Simulation summary

Calculations on Au substituting for Al (AuAl) (6-fold site) in theta-Al₂O₃ (on 1 of 12 sublattice sites) with DD-RSH-CAM yield a calculated gap between filled and empty levels of 5.248 eV.